| crystal | space group | method | result |
|---|---|---|---|
| C<sub>12</sub>H<sub>10</sub>N<sub>4</sub>O<sub>2</sub> | C2/c, No. 15 | r2SCAN+rVV10 | m<sub>h</sub>* (⊥ bc plane) 5.6 m_e; hole effective mass along the b axis 5.9 m_e; hole mass parallel to the c-axis 42 m_e |
| SmPm<sub>5</sub>N<sub>6</sub> | C2/m, No. 12 | r2SCAN | m* of holes at 9° from the normal to (001) 0.47 m_e; m<sub>h</sub>* perpendicular to that direction 0.48 m_e |